DFT results

compound; case; method; remark; result
a-InGaZnO4 (cooling rate 3 K/ps); "O atom (neighbours Ga at 1.86 Å (which has 3 O), Zn at 1.93 Å (4 O), In at 2.15 Å (5 O); 2.1 Å from the defect) at an O vacancy (charge 0; the missing O was bonded to 3 Ga; nearest metals Ga at 1.7 Å, Ga at 1.9 Å, Ga at 2.4 Å, Ga at 2.8 Å and Zn at 3.3 Å), spectral broadening 1 eV, measured ZnO peak used as the energy calibration standard"; r2SCAN with a full core hole; "such values missed their lab check; a learned potential made the glass"; "onset of the O K-edge absorption (where the cross-section reaches 0.25 Mb) 531.45 eV; centroid of the O K-edge absorption (over 528 to 548 eV) 538.51 eV; peak energy of the O K-edge absorption (1st of 3 peaks) 533.4 eV; peak energy of the O K-edge absorption (2nd of 3 peaks) 536.2 eV; peak energy of the O K-edge absorption (3rd of 3 peaks) 545.2 eV"
amorphous In-Zn oxide (In:Zn = 1:3); O atom (neighbours Zn at 1.94 Å (which has 4 O), Zn at 1.96 Å (4 O), Zn at 1.99 Å (5 O), Zn at 2.32 Å (5 O)), defect-free, quenched sample 4, 1 eV broadening, energy scale calibrated to ZnO's measured peak; r2SCAN with a full core hole; "such values missed their lab check; a learned potential made the glass"; "onset of the O K-edge absorption (where the cross-section reaches 0.25 Mb) 531.71 eV; centroid of the O K-edge absorption (over 528 to 548 eV) 538.53 eV; peak energy of the O K-edge absorption (1st of 3 peaks) 534.2 eV; peak energy of the O K-edge absorption (2nd of 3 peaks) 540.7 eV; peak energy of the O K-edge absorption (3rd of 3 peaks) 543.0 eV"
amorphous In-Ga-Zn-O (In:Ga:Zn = 2:1:2); "O atom (neighbours Zn at 1.97 Å (which has 4 O), In at 2.13 Å (6 O), Zn at 2.13 Å (4 O), In at 2.15 Å (5 O); 2.89 Å from the defect) at an O vacancy (charge +2; the missing O was bonded to 2 Ga and 1 Zn; nearest metals Zn at 2.1 Å, Ga at 2.3 Å, Ga at 2.8 Å, Zn at 3.1 Å and In at 3.1 Å), spectral broadening 1 eV, measured ZnO peak used as the energy calibration standard"; r2SCAN with a full core hole; "such values missed their lab check; a learned potential made the glass"; "onset of the O K-edge absorption (where the cross-section reaches 0.25 Mb) 531.69 eV; centroid of the O K-edge absorption (over 528 to 548 eV) 538.44 eV; peak energy of the O K-edge absorption (1st of 2 peaks) 534.1 eV; peak energy of the O K-edge absorption (2nd of 2 peaks) 538.1 eV"
amorphous In2O3; "O atom (of a hydroxyl; neighbours In at 2.18 Å (which has 5 O), In at 2.19 Å (5 O), In at 2.29 Å (7 O); H at 1.001 Å; 1.0 Å from the defect) at interstitial H (charge +1; as a hydroxyl; nearest metals In at 2.5 Å, In at 2.5 Å, In at 2.7 Å, In at 2.8 Å and In at 2.9 Å), 1 eV broadening, energy scale calibrated to ZnO's measured peak"; LAK with a full core hole on r2SCAN geometries; "such values missed their lab check; a learned potential made the glass"; "onset of the O K-edge absorption (where the cross-section reaches 0.25 Mb) 533.27 eV; centroid of the O K-edge absorption (over 528 to 548 eV) 539.72 eV; peak energy of the O K-edge absorption (1st of 2 peaks) 534.9 eV; peak energy of the O K-edge absorption (2nd of 2 peaks) 538.9 eV"